Calculations on the aqueous cleavage of the Si-O bond of Si(OH)3-OB(OH)3⁻ (a cluster model of borosilicate glass) by two HF (1 M pre-complexed etchant, +3 explicit H2O, associative route) with ωB97M-V/C-PCM//B3LYP-D4 (remark: this method missed its lab check) yield an overall free-energy barrier ΔG‡ (25 °C, largest climb from the reactants or any earlier minimum) of 52.5 kJ mol⁻¹ and a log10(k_Eyring/s⁻¹) per bond at 25 °C with 1 mol/L pre-associated etchant of 3.6.